rhombohedral La2Ga2Te (lanthanum gallium telluride) (space group R-3m) (spin-orbit: if heavy) was studied in the bands' velocities (r²SCAN, with PBEsol's spin-orbit correction), where its r2SCAN plasma energy including any spin-orbit correction equals 1.96 eV.
tetragonal Mg2AuIn intermetallic (space group P4/mmm) (spin-orbit: if heavy) was studied in the bands' velocities (r²SCAN, with PBEsol's spin-orbit correction), where its r2SCAN plasma energy including any spin-orbit correction equals 7.90 eV.